Within HSE06 ΔSCF, a Si atom (bonded to 4 O at 1.59 to 1.84 Å; 0.0 Å from the defect's centre; 3.3 Å into the amorphous SiO2 from the interface) at a Si dangling bond (backed by three O) (charge +1; 3.2 Å into the amorphous SiO2 from the interface) in a stack of SiO2 on Si(110) (model 2) (remark: atoms' shifts narrowly missed their lab check; one small model of the interface; the frozen core made Si's shifts 12% too large in test molecules) is found to have a change in the same atom's Si 2p binding energy on introducing the defect of 2.29 eV.